Calculated properties

transition-state theory on r2SCAN+rVV10 (no better than guessing on published processes) run on clean Pt(111) vs. amorphous SiO₂ with 4.1 OH/nm², initial uptake of dichlorobis(cyclopentadienyl)hafnium with no inhibitor, precursor partial pressure 10 Pa (remark: this method missed its lab check on sticking probabilities; first steps on ideal surfaces, not a film's selectivity; one patch of a glass that a learned potential made; the limits are for a further step that takes 1 s or no time; the reference surface relaxed to a lower form; the slab has a lower form; this approach missed its lab check on selectivity; uptake on Pt(111) may be too high; uptake on SiO2 may be too low) finished: lower bound on log10(r_uptake on Pt(111) / r_uptake on SiO₂) at 150 °C = 0.0, maximum log10 ratio of uptake rates, Pt(111) over SiO₂, at 150 °C (upper bound) = 2.0